Computed values

crystal  space group  system  functional  remark  energy of formation [eV]
Zr6AuSn2  P31m  neutral Sn interstitial, 27-atom cell, from the pure elements  DFT-HSE06  doubtful: it includes the strain energy of another functional's geometry  1.8
Ti₂GeN  R3̄m  neutral N vacancy, supercell size: 28 atoms, reference: pure elements  PET-OMAD-S (machine-learned potential)  -  4.5
RhCuF₆  R3̄  neutral H at an interstitial site, supercell size: 32 atoms, reference: pure elements  WC  doubtful: it includes the strain energy of another functional's geometry  -1.1
NiNaO₆I  P312  neutral native Ni interstitial, supercell size: 27 atoms, reference: pure elements  DFT-HSE06  -  -3.4
CoCdC₂O₆  R3̄  neutral Co vacancy, supercell size: 40 atoms, reference: pure elements  DFT-PBEsol  -  1.1
Al₁₁RuY  P1̄  neutral N at an interstitial site, supercell size: 26 atoms, reference: pure elements  PET-OMAD-S (machine-learned potential)  -  -1.8
ordered ZnSe₀.₆Te₀.₄  R3m  neutral native Te interstitial, supercell size: 40 atoms, reference: pure elements  DFT-r2SCAN  -  3.0
Sc₄Sb₃Se  Pmm2  neutral Sc-on-Sb antisite (site 1 of 3), supercell size: 32 atoms, reference: pure elements  r2SCAN+SOC  doubtful: it includes the strain energy of another functional's geometry  4.4